Calculated properties

Q: What does r2SCAN+rVV10 give for Mg₃Se₄ [P4̄2₁m]?
A: The formation energy is -1.15 eV per atom.